DFT results

At the HSE06 ΔSCF on r2SCAN+rVV10 geometries level, a Si atom (bonded to 4 Cl, and to 2 N of the surface) of intact adsorbed SiCl4 on AlN(10-10) fully covered with Al-NH2 and N-H groups (one NH2 per top Al, one H per top N) (surface concentration Γ = 1.08 nm⁻²) (remark: its lab check passed, but had no case like this) shows an E_B(Si 2p3/2) (adsorbate-free surface E_vac = 0, calibrated to one experimental line) of 106.81 eV.
According to HSE06 ΔSCF on r2SCAN+rVV10 geometries, a surface Si atom (bonded to 3 N, and to N of the adsorbate; 0.3 Å above the adsorbate-free surface's top heavy atom) beside intact adsorbed HNMe2 on clean (10-10) surface of β-Si3N4 (surface concentration Γ = 0.76 nm⁻²) (remark: its lab check passed, but had no case like this; a bond of the surface opens) has an E_B(Si 2p3/2) (adsorbate-free surface E_vac = 0, calibrated to one experimental line) of 108.10 eV and a Si 2p3/2 chemical shift referenced to the substrate's own Si 2p3/2 line of 0.66 eV.
According to HSE06 ΔSCF on r2SCAN+rVV10 geometries, a Si atom (in H5Si2; bonded to 3 H and Si) of reacted Si2H6 (split into H5Si2 (on O) and H (on Ga)) on clean (010) surface of β-Ga2O3 (surface concentration Γ = 0.73 nm⁻²) (remark: its lab check passed, but had no case like this; the surface is metastable, as it has a lower form; other products may be lower) has an E_B(Si 2p3/2) (adsorbate-free surface E_vac = 0, calibrated to one experimental line) of 106.96 eV.
According to r2SCAN ΔSCF on r2SCAN+rVV10 geometries, a Si atom (bonded to 2 C and 2 Cl) of intact adsorbed SiMe2Cl2 on pristine Ir(111) (surface concentration Γ = 0.98 nm⁻²) (remark: its lab check passed, but had no case like this; at best metastable, as a reacted form is lower) has a Si 2p3/2 binding energy (referenced to the Fermi level, calibrated to one measured line) of 101.71 eV.
According to PBEsol ΔSCF on r2SCAN+rVV10 geometries, a surface Si atom (bonded to 4 Ni and Si, and to O of the adsorbate; level with the adsorbate-free surface's top heavy atom) beside intact adsorbed dicobalt hexacarbonyl tert-butylacetylene on NiSi(010) (clean surface, Pnma indexing, b = shortest axis) (surface concentration Γ = 0.44 nm⁻²) (remark: its lab check passed, but had no case like this; the thin slab distorts; the surface is metastable, as it has a lower form; partly dissociated, with a bond stretched by over 18%; a bond of the surface opens) has a Si 2p3/2 binding energy (referenced to the Fermi level, calibrated to one measured line) of 100.07 eV and a Si 2p3/2 chemical shift referenced to the substrate's own Si 2p3/2 line of 0.30 eV.
At the PBEsol ΔSCF on r2SCAN+rVV10 geometries level, a Si atom (in H7NSi3; bonded to 2 H and N, and to N of the surface; one of 2 alike) of reacted trisilylamine (split into H7NSi3 (on N) and 2 × H (on Ga)) on bare GaN(10-10) surface (surface concentration Γ = 1.01 nm⁻²) (remark: its lab check passed, but had no case like this; other products may be lower) shows an E_B(Si 2p3/2) (adsorbate-free surface E_vac = 0, calibrated to one experimental line) of 106.47 eV.
At the PBEsol ΔSCF on r2SCAN+rVV10 geometries level, a surface Si atom (bonded to 3 Si, and to F of the adsorbate; 0.3 Å above the adsorbate-free surface's top heavy atom) beside reacted HF (split into F (on Si) and H (on Si)) on bare Si(111), with adatoms and rest atoms (2×2) (surface concentration Γ = 0.65 nm⁻²) (remark: the real surface's full reconstruction is left out; other products may be lower) shows an E_B(Si 2p3/2) (adsorbate-free surface E_vac = 0, calibrated to one experimental line) of 105.59 eV and a Si 2p3/2 chemical shift referenced to the substrate's own Si 2p3/2 line of 1.36 eV.
At the PBEsol ΔSCF on r2SCAN+rVV10 geometries level, a surface Si atom (bonded to 3 Co and 3 Si, and to Cl of the adsorbate; level with the adsorbate-free surface's top heavy atom; one of 3 alike) beside reacted WCl6 (split into Cl5W (on Co and Si) and Cl (on Si)) on clean CoSi2(111) surface with Si–Co–Si trilayer termination (surface concentration Γ = 0.91 nm⁻²) (remark: its lab check passed, but had no case like this; other products may be lower) shows a Si 2p3/2 binding energy (referenced to the Fermi level, calibrated to one measured line) of 99.86 eV and a Si 2p3/2 chemical shift referenced to the substrate's own Si 2p3/2 line of 0.29 eV.
According to RPBE ΔSCF on r2SCAN+rVV10 geometries, a Si atom (bonded to 2 H and 2 C, and to 2 Cu of the surface) of intact adsorbed SiH2Me2 on bare Cu(111) (coverage 1.14 per nm²) (remark: its lab check passed, but had no case like this) has a Si 2p3/2 binding energy (referenced to the Fermi level, calibrated to one measured line) of 100.26 eV.
At the RPBE ΔSCF on r2SCAN+rVV10 geometries level, a Si atom (bonded to 2 N and 2 C) of intact adsorbed SiMe2(NMe2)2 on pristine Pt(111) (surface concentration Γ = 0.94 nm⁻²) (remark: its lab check passed, but had no case like this) shows a Si 2p3/2 binding energy (referenced to the Fermi level, calibrated to one measured line) of 101.57 eV.
According to RPBE ΔSCF on r2SCAN+rVV10 geometries, a Si atom (in ClSi; bonded to Cl, and to 4 W of the surface) of reacted SiCl2 (split into ClSi (on W) and Cl (on W)) on pristine W(110) (surface concentration Γ = 0.88 nm⁻²) (remark: its lab check passed, but had no case like this; other products may be lower) has a Si 2p3/2 binding energy (referenced to the Fermi level, calibrated to one measured line) of 99.34 eV.
At the r2SCAN ΔSCF on r2SCAN+rVV10 geometries level, a Si atom (in C3H9Si; bonded to 3 C, and to O of the surface) of reacted SiMe3Cl (split into C3H9Si (on O) and Cl (on Ti)) on clean rutile TiO2(110) surface (surface concentration Γ = 0.87 nm⁻²) (remark: its lab check passed, but had no case like this; other products may be lower) shows an E_B(Si 2p3/2) (adsorbate-free surface E_vac = 0, calibrated to one experimental line) of 106.10 eV.
According to PBEsol ΔSCF on r2SCAN+rVV10 geometries, a Si atom (in ClH2Si; bonded to 2 H and Cl, and to P of the surface) of reacted SiH2Cl2 (split into ClH2Si (on P) and Cl (on In)) on bare InP(110) surface (surface concentration Γ = 0.68 nm⁻²) (remark: its lab check passed, but had no case like this; other products may be lower) has an E_B(Si 2p3/2) (adsorbate-free surface E_vac = 0, calibrated to one experimental line) of 106.36 eV.
According to PBEsol ΔSCF on r2SCAN+rVV10 geometries, a surface Si atom (bonded to 4 O, and to N of the adsorbate; 1.0 Å below the adsorbate-free surface's top heavy atom) beside intact adsorbed Zr(NMe2)4 on SiO2 (amorphous, dried, strained and exposed Si, free OH: 1.4/nm²) (surface concentration Γ = 0.69 nm⁻²) (remark: its lab check passed, but had no case like this; one small patch, and a learned potential made the glass; the surface is metastable, as it has a lower form) has an E_B(Si 2p3/2) (adsorbate-free surface E_vac = 0, calibrated to one experimental line) of 108.23 eV and a Si 2p3/2 chemical shift referenced to the substrate's own Si 2p3/2 line of -0.34 eV.
At the r2SCAN ΔSCF on r2SCAN+rVV10 geometries level, a Si atom (bonded to 3 H and Si) of intact adsorbed Si2H6 on bare monoclinic HfO2(-111) (coverage 0.76 per nm²) (remark: its lab check passed, but had no case like this; at best metastable, as a reacted form is lower) shows an E_B(Si 2p3/2) (adsorbate-free surface E_vac = 0, calibrated to one experimental line) of 104.87 eV.
According to r2SCAN ΔSCF on r2SCAN+rVV10 geometries, a Si atom (in C4H11O3Si; bonded to 3 O, and to O of the surface) of the adsorbed product of the step O-Si(OEt)3* + H2O → O-Si(OH)(OEt)2* + EtOH (earlier: Si(OEt)4 binds at O-H and loses OEt as EtOH) on amorphous InGaZnO4 with 6.9 OH per nm² (coverage 0.86 per nm²) (remark: its lab check passed, but had no case like this; one small patch, and a learned potential made the glass; the surface is metastable, as it has a lower form; the product may have lower forms) has an E_B(Si 2p3/2) (adsorbate-free surface E_vac = 0, calibrated to one experimental line) of 106.44 eV.